Fe(SeO4)F [P-1], at 600 K; r2SCAN+U; median phonon MFP for thermal transport 7.1 nm; thermal-conductivity-weighted median phonon group velocity 2.7 km/s; median lifetime of the phonons responsible for heat conduction 2.6 ps
tetragonal AgRuO4 [I4_1/a, no. 88]; r2SCAN meta-GGA; rms vibrational amplitude of silver along a single axis at T = 298 K 0.126 angstrom; rms vibrational amplitude of ruthenium along a single axis at T = 298 K 0.104 angstrom; rms vibrational amplitude of oxygen along a single axis at T = 298 K 0.126 angstrom
orthorhombic ordered Na0.5Li1.5Si3 [Pnma, no. 62], absolute temperature 600 K; r2SCAN meta-GGA; phonon thermal conductivity along the a axis 1.4 W/m·K; lattice contribution to the b-axis thermal conductivity 2.1 W/m·K; κ_lat (c axis) 1.4 W/m·K
orthorhombic CaAu2GeSe4 [I222, no. 23], holes; HSE06 + SOC; S at carrier concentration 1e+18 cm⁻³ and T = 900 K 573 μV K⁻¹; S at carrier concentration 1e+19 cm⁻³ and T = 900 K 375 μV K⁻¹; S at carrier concentration 1e+20 cm⁻³ and T = 900 K 186 μV K⁻¹; S at carrier concentration 1e+21 cm⁻³ and T = 900 K 53 μV K⁻¹